formula; method; log10(kf/s⁻¹) at 200 °C, per site at unit coverages; log10(kf/s⁻¹) at 300 °C, per site at unit coverages; log10(kf/s⁻¹) at 400 °C, per site at unit coverages; log10(k_rev/s⁻¹) at 300 °C, per site at unit coverages
surface step CH2C(C)O* + O* → CHC(C)O* + OH* on the (321) face of molybdenum; harmonic transition-state theory on RPBE//rev-vdW-DF2; -1.5; 1.0; 2.8; 3.6